DFT results

Within r²SCAN+rVV10, SnPd3Te (space group Pmmn) is found to have a shortest Pd–Te bond length of 2.65 Å, a NN Pd–Pd separation of 2.77 Å and a shortest Pd–Sn bond length of 2.80 Å.
GaAgI4 (space group I-4) was studied in r²SCAN+rVV10, where its shortest Ga–I bond length equals 2.57 Å and its shortest Ag–I bond length equals 2.82 Å.
MnNi3S4 (space group P-43m) was studied in DFT-r2SCAN, where its shortest Mn–S bond length equals 2.17 Å and its shortest Ni–S bond length equals 2.20 Å.
Within DFT-r2SCAN, Au2MgLu (space group Fm-3m) is found to have a shortest Lu–Au bond length of 2.94 Å and a shortest Mg–Au bond length of 2.94 Å.
Within DFT-r2SCAN, PtZnAsO6 (space group P-31c) is found to have a shortest As–O bond length of 1.84 Å, a shortest Pt–O bond length of 1.97 Å and a shortest Zn–O bond length of 2.12 Å.
Rh4Cu3SrO12 (space group Im-3) was studied in r²SCAN+U, where its shortest Cu–O bond length equals 1.94 Å, its shortest Rh–O bond length equals 1.99 Å and its shortest Sr–O bond length equals 2.66 Å.
NpLi3Sb2Se6 (space group C2/m) was studied in DFT-r2SCAN, where its shortest Li–Se bond length equals 2.71 Å, its shortest Sb–Se bond length equals 2.88 Å and its shortest Np–Se bond length equals 2.94 Å.
Within r²SCAN+rVV10, Sr8P2N3 (space group C2/m) is found to have a shortest Sr–N bond length of 2.56 Å and a shortest Sr–P bond length of 3.04 Å.
Within DFT-r2SCAN, SrCu3Si (space group P4/nmm) is found to have a shortest Cu–Si bond length of 2.38 Å and a shortest Sr–Cu bond length of 3.16 Å.
Within DFT-r2SCAN, ZnSb2O9P2 (space group P212121) is found to have a shortest P–O bond length of 1.50 Å, a shortest Sb–O bond length of 1.95 Å and a shortest Zn–O bond length of 1.99 Å.
AgCaTeBr (space group R-3m) was studied in r²SCAN+rVV10, where its shortest Ag–Te bond length equals 2.84 Å and its shortest Ca–Br bond length equals 2.94 Å.
Within DFT-r2SCAN, ZnRh3Ta2 (space group P-3m1) is found to have a shortest Rh–Zn bond length of 2.55 Å and a shortest Ta–Rh bond length of 2.59 Å.
EuAl2O7B2 (space group R32) was studied in DFT-r2SCAN, where its shortest B–O bond length equals 1.37 Å, its shortest Al–O bond length equals 1.68 Å and its shortest Eu–O bond length equals 2.54 Å.
ZnNiMg2Ba (space group P4/mmm) was studied in DFT-r2SCAN, where its shortest Ni–Zn bond length equals 2.43 Å, its shortest Mg–Ni bond length equals 2.48 Å and its shortest Ba–Mg bond length equals 3.47 Å.
Sc2CBr2 (space group P-3m1) was studied in r²SCAN+rVV10, where its shortest Sc–C bond length equals 2.36 Å and its shortest Sc–Br bond length equals 2.72 Å.
Within DFT-r2SCAN, Pt3MnMg2 (space group Cmmm) is found to have a shortest Mn–Pt bond length of 2.68 Å and a shortest Mg–Pt bond length of 2.71 Å.